- monoclinic hafnium oxide, Li_i-Sn_Hf pair, defect charge of -1: DFT-r2SCAN atoms-in-molecules (AIM) charge of one hafnium atom 4.3 Å from the defect's center 2.63 e, atoms-in-molecules (AIM) charge of one oxygen atom 5.7 Å from the defect's center -1.35 e